Computed values

GaBNP in Pmc2_1 (-3.6% strain along [100], no Poisson relaxation) was studied in HSEsol, where its calculated E_gap equals 1.2 eV.